DFT results

formula & system & method & remark & C_Q (e²qQ/h) of ¹⁷O [MHz] \\
\hline
amorphous In-Ga-Zn oxide (In:Ga:Zn = 1:3:2) & O atom (bonded to 1 In, 1 Ga and 1 Zn; 3.93 Å from the defect) at interstitial H (charge +1; as a hydroxyl; nearest metals Ga at 2.4 Å, Zn at 2.5 Å, Zn at 2.8 Å, Zn at 2.9 Å and Zn at 2.9 Å) & HSE06 on r2SCAN geometries & such values missed their lab check; a learned potential made the glass & 5.14 \\